DFT results

Task: estimate the DFT (PBEsol) result for ErSi2 (P6/mmm) (uniaxial strain ∥ [0001]: -1%).
Answer: spin polarization P close to the Fermi level -84.09 %, largest atomic spin magnetic moment 2.409 μB and stress along the uniaxial loading direction (positive for tension) -1.091 GPa

Q: What does DFT (PBEsol) give for TaV2MoSe6 (R3) (remark: doubtful: the average over energy may be far from the value at the Fermi level itself, and can even change the other way)?
A: The spin polarization P close to the Fermi level is 16.18 %.

Task: estimate the r2SCAN+rVV10 result for λ-Fe2W (remark: doubtful: the average over energy may be far from the value at the Fermi level itself, and can even change the other way).
Answer: spin polarization P close to the Fermi level -6.74 %